DFT results

Formula & Symmetry & Case & Method & Remark & Formation energy E_f [eV] \\
\hline
wurtzite MgTe & P63mc & neutral Te vacancy, 36-atom cell, Te-rich & LDA & doubtful: it includes the strain energy of another functional's geometry & 3.7 \\
ZrMoN2 & P-6m2 & neutral Mo-on-Zr antisite, 32-atom cell, from the pure elements & MACE-MPA-0 (machine-learned potential) & - & 2.1 \\
ordered Hf0.25Zr0.75O2 & Amm2, no. 38 & neutral vacant oxygen site (VO) (site 6 of 6), pure-element reservoirs, 24-atom supercell & r2SCAN & doubtful & 6.7 \\
KCdSb & P4/nmm, no. 129 & neutral vacant potassium site (VK), pure-element reservoirs, 24-atom supercell & r2SCAN & - & 1.8 \\
FeCo2NiB4 & Amm2, no. 38 & neutral vacant boron site (VB) (next to 2 B, 4 Co and 3 Ni), pure-element reservoirs, 24-atom supercell & SevenNet-l3i5 (machine-learned potential) & - & 0.9 \\
ordered Ge0.875Si0.125 & Amm2, no. 38 & neutral vacant germanium site (VGe) (site 1 of 5), 32-site supercell, μ_Si at the Si-rich limit & PBEsol & doubtful & 2.8 \\
Al2NP & P3m1, no. 156 & neutral aluminum self-interstitial (Al_i), pure-element reservoirs, 36-atom supercell & LDA & doubtful: it includes the strain energy of another functional's geometry & 0.9 \\
CdCl2 & R-3m & neutral Cl interstitial, 48-atom cell, Cd-rich & PBE+D3(BJ) & - & 3.3 \\
ZrSi2 & Cmcm & neutral Zr vacancy, 30-atom cell, Si-rich & r²SCAN+D3(BJ)-ATM & doubtful: it includes the strain energy of another functional's geometry & 2.1 \\
GaAlInN3 & P3m1, no. 156 & neutral nitrogen self-interstitial (N_i), pure-element reservoirs, 24-atom supercell & optB88-vdW & doubtful: it includes the strain energy of another functional's geometry & 3.2 \\
Sn3Ge4Si5 & P3m1, no. 156 & neutral silicon antisite on the germanium site (SiGe) (site 2 of 4), pure-element reservoirs, 36-atom supercell & r2SCAN & - & 0.1 \\
InGa3Se2S2 & P3m1, no. 156 & neutral vacant selenium site (VSe) (site 2 of 2), pure-element reservoirs, 32-atom supercell & PBE+D3(BJ) & - & 2.9 \\
ZrAl3 (zirconium trialuminide) & C2/m, no. 12 & neutral vacant zirconium site (VZr), 32-site supercell, μ_Al at the Al-rich limit & LAK & doubtful: it includes the strain energy of another functional's geometry & 1.0 \\
ordered CdS0.5Se0.5 & Pm, no. 6 & neutral sulfur antisite on the selenium site (SSe) (site 4 of 4), pure-element reservoirs, 32-atom supercell & PET-OMat-S (machine-learned potential) & - & 0.0 \\
Sc3BiO6 & R3 & neutral Sc vacancy (site 1 of 3), 40-atom cell, from the pure elements & PW91 & doubtful: it includes the strain energy of another functional's geometry & 11.4 \\
TaW2SnSe3S5 & P3m1 & neutral Se vacancy (next to 3 W), 48-atom cell, from the pure elements & r2SCAN & doubtful: it includes the strain energy of another functional's geometry & 3.4 \\